DFT-PBEsol run on RhIr₂Te₆ (rhodium iridium telluride) (No. 12), Bi dopant on an Ir site, site fraction 1/12 finished: substitution energy = 2.0 eV
OFR2 run on ScSbNi2O6 (R3, no. 146), Zn on the Ni site (ZnNi) (site 2 of 2), substituted fraction x = 1/8 finished: calculated widest DOS gap near the Fermi level E_F = 1.849 eV, calculated HOMO-LUMO gap = 1.849 eV
DFT-PBEsol run on Ge3Se2Te (P2_1/m, no. 11) finished: shortest interatomic distance = 2.671 Å
r2SCAN+rVV10 run on LiMgFeO3 (C2) finished: largest single-site spin moment (m_max) = 3.995 μ_B
MACE-MPA-0 (machine-learned potential) run on CaIn2As2O7 (R32) finished: formation energy per atom = -1.7 eV/atom
DFT-HSE06 run on HgSnS (P3m1, no. 156) finished: calculated energy gap = 0.4 eV
DFT-PBEsol run on Hf2Ni3CuAl2 (P3m1, no. 156), (11-20) slab, thickness t = 4.1 Å finished: electronic density of states near the Fermi level (within about 0.2 eV) = 0.811 states/eV per atom
DFT-HSE06 run on IrNi3CuAl5 (P4mm), neutral Al-on-Ni antisite (next to 8 Al), 40-atom cell finished: electronic density of states near the Fermi level (within about 0.4 eV) = 0.201 states/eV per atom
r2SCAN+rVV10 run on TiMnCo4 (F-43m, no. 216), Ru on the Co site (RuCo), substituted fraction x = 1/16 (remark: doubtful) finished: electronic density of states near the Fermi level (within about 0.4 eV) = 0.860 states/eV per atom, electron spin polarization in an energy window around E_F = -52.61 %, total magnetic moment per cell = 36.8 μ_B, largest single-site spin moment (m_max) = 3.803 μ_B
DFT-PBEsol run on FeMoO4 (F-43m, no. 216), S on the O site (SO), substituted fraction x = 1/16 finished: electronic density of states near the Fermi level (within about 0.4 eV) = 0.394 states/eV per atom, electron spin polarization in an energy window around E_F = -100 %, total magnetic moment per cell = 16 μ_B, largest single-site spin moment (m_max) = 3.276 μ_B
DFT (LDA) run on Au3Sn3Bi (R-3) (remark: doubtful: it includes the strain energy of another functional's geometry) finished: formation energy per atom = -0.1 eV/atom
DFT (LDA) run on In4Ga2As3Sb3 (Pm, no. 6), neutral antisite Sb on the As sublattice (SbAs) (site 3 of 3), 24 atoms per supercell, pure elements as reference (remark: doubtful: it includes the strain energy of another functional's geometry) finished: formation energy = 0.0 eV